First-principles data

r2SCAN meta-GGA gives an extra Ar atom in amorphous TiSi (mean over cells, at the most stable site) (remark: a most stable site has a host atom moved to another place, and a lower one may have been missed; a learned potential made the glass) a distance from Ar to the nearest host atom of 2.57 Å and a first-shell coordination number of Ar of 4.3.